{"formula": "W15Ru48Al", "sg": "Fmm2", "case": "isolated Al solute atom", "xc": "r2SCAN", "remark": "with the Al on Ru", "dopant heat of solution ΔH_sol [eV]": -0.95, "dopant solution enthalpy ΔH_sol at the solid solubility limit [eV]": 0.74, "change in supercell volume induced by a single dopant atom [Å3]": 0.9, "binding energy of the impurity-vacancy pair [eV]": 0.18}